Calculated properties

When the Mg 2p level in rhombohedral Mg₆Al₇ (R3̄m, rhombohedral) (reference: magnesium, in space group 194) is calculated with r2SCAN, the binding energy from the Fermi level is 49.64 eV, the binding energy shift is 0.14 eV, the initial state part of the shift is 0.03 eV and the screening part of the shift is 0.11 eV. We ran r2SCAN on the Au 4f level in trigonal Au₃In₂ (P3̄m1, trigonal) (reference: gold, in space group 225) and found that its binding energy from the Fermi level is 84.54 eV, its binding energy shift is 0.54 eV, its initial state part of the shift is 0.47 eV and its screening part of the shift is 0.07 eV. We ran r2SCAN on the N 1s level in rhombohedral Ti₂ZnN (R3̄m, rhombohedral) (reference: TiN, in space group 225) and found that its binding energy from the Fermi level is 397.36 eV, its binding energy shift is 0.19 eV, its initial state part of the shift is 0.06 eV and its screening part of the shift is 0.14 eV. We ran r2SCAN on the N 1s core level of Ti3SiN4 (Pm-3m) (reference: TiN, in space group 225) and found that its binding energy from the Fermi level is 397.49 eV, its binding energy shift is 0.32 eV, its initial state part of the shift is 0.34 eV and its screening part of the shift is -0.03 eV. When the Al 2p3/2 level in cubic AlTa₇N₈ (Fm3̄m, cubic) is calculated with HSE06, the binding energy from the Fermi level is 74.10 eV. We ran r2SCAN on the B 1s level in AlB2-type ScB₂ (reference: ZrB2, in space group 191) and found that its binding energy from the Fermi level is 186.56 eV, its binding energy shift is -1.34 eV, its initial state part of the shift is -1.24 eV and its screening part of the shift is -0.11 eV. When the V 2p level in α-V₃S (reference: vanadium, in space group 229) is calculated with r2SCAN, the binding energy from the Fermi level is 512.48 eV, the binding energy shift is 0.38 eV, the initial state part of the shift is 0.38 eV and the screening part of the shift is 0.00 eV. When the Ta 4f7/2 level in tetragonal ScTa₂Al₄ (I4/mmm, tetragonal) is calculated with HSE06, the binding energy from the Fermi level is 21.84 eV. When the Sr 3d core level of cubic perovskite SrNbO3 (Pm-3m) (reference: strontium, in space group 225) is calculated with r2SCAN, the binding energy from the Fermi level is 135.17 eV, the binding energy shift is 0.97 eV, the initial state part of the shift is 0.06 eV and the screening part of the shift is 0.91 eV. When the Pt 4f level in cubic Pt₇Cu (Fm3̄m, cubic) (reference: platinum, in space group 225) is calculated with r2SCAN, the binding energy from the Fermi level is 71.24 eV, the binding energy shift is 0.17 eV, the initial state part of the shift is 0.01 eV and the screening part of the shift is 0.16 eV. We ran r2SCAN on the B 1s core level of AlB2-type CrB2 (P6/mmm) (reference: ZrB2, in space group 191) and found that its binding energy from the Fermi level is 187.83 eV, its binding energy shift is -0.07 eV, its initial state part of the shift is 0.01 eV and its screening part of the shift is -0.08 eV. When the Mo 3d level in monoclinic AgMo₆Te₆ (C2/m, monoclinic) (reference: molybdenum, in space group 229) is calculated with r2SCAN, the binding energy from the Fermi level is 227.38 eV, the binding energy shift is -0.52 eV, the initial state part of the shift is -0.52 eV and the screening part of the shift is 0.00 eV.